DFT results

Q: What does HSE06-D3(BJ)//r2SCAN+rVV10 give for the etch step (*Si)SiF3 + *Si-F → *Si-*Si + SiF4(g) (SiF4 leaving, with a neighbour's F; once the site has reacted with 2 F2) on F-terminated Si(110) (one F per surface Si atom) (1.25 nm² cell) (remark: r2SCAN+rVV10 missed its lab check on barriers; a higher saddle may lie on the way; may include the relief of strain in an etched pit; the saddle covers only a later part of the step; the saddle covers only part of the step)?
A: The reverse barrier (from the adsorbed products) is 2.27 eV.

Q: What does HSE06-D3(BJ)//r2SCAN+rVV10 with a CCSD(T) cluster correction give for the etch step (*O)2SiF2 + HCl(g) + H2O(g) → (*O)SiClF2 + *OH + H2O(g) (HCl breaking the Si-O back bond, with H2O as the proton's relay) on hydroxylated (0001) surface of α-quartz SiO2 with 9.7 geminal Si-OH groups per nm² (1.44 nm² cell) (remark: r2SCAN+rVV10 missed its lab check on barriers; a higher saddle may lie on the way; the saddle covers only a later part of the step; the saddle covers only part of the step)?
A: The reverse barrier (from the adsorbed products) is 0.61 eV.

Q: What does ωB97M-V//r2SCAN+rVV10 give for the etch step (*N)2(*NH)Si(NH2) + HBr(g) → (*N)2(*NH)SiBr + NH3(g) (HBr replacing NH2) on β-Si3N4(0001) with 6.0 NH2 and 6.0 NH per nm² (1.50 nm² cell) (remark: r2SCAN+rVV10 missed its lab check on barriers; a higher saddle may lie on the way; the saddle covers only a later part of the step; the saddle covers only part of the step)?
A: The reverse barrier (from the adsorbed products) is 1.49 eV.